First-principles data

Compound	Space group	Functional	Remark	E_f [eV per atom]
AgCuSn	F-43m	hybrid DFT (HSE06)	doubtful: it includes the strain energy of another functional's geometry	0.07
AlGaBi2V4O16	P1	DFT (PBEsol)	-	-2.18
NiPd2Te6	No. 162	DFT (r2SCAN)	doubtful: two programs disagree under PBEsol	-0.31
KFr3Br3Cl	No. 38	PET-MAD-S 1.6+D3(BJ) (machine-learned potential)	doubtful: it relaxed to a cell whose proportions differ from the given one's by over 8%	-2.06
Sr2Ni2SnSi3	Cm	DFT (r2SCAN)	-	-0.50
InNa5S4	No. 11	hybrid DFT (HSE06)	-	-1.14
CoAgCs2I4Cl2	No. 12	DFT (PBEsol)	-	-0.97
CsAuSe3	C2/c	PBEsol+D3(BJ)	doubtful: it includes the strain energy of another functional's geometry	-0.35
Cd2Hg2STe3	Cm	DFT (PBEsol)	-	-0.27
Sc2K2TeSeS2	No. 8	MACE-MPA-0 (machine-learned potential)	-	-1.57
Ca4SrBaP4	No. 12	PET-MAD-S 1.6 (machine-learned potential)	-	-1.35
Al4Rh6WMo	No. 139	optPBE-vdW	-	-0.75
Hf4O	No. 43	r²SCAN+rVV10	doubtful: it includes the strain energy of another functional's geometry	-1.20
Sc2SbTe	No. 123	BEEF-vdW	doubtful: it includes the strain energy of another functional's geometry	-1.00
Ni2Zr2Sb	No. 127	hybrid DFT (HSE06)	doubtful: it includes the strain energy of another functional's geometry	-0.65
Al3RhMg2	No. 194	OFR2	doubtful: it includes the strain energy of another functional's geometry	-0.43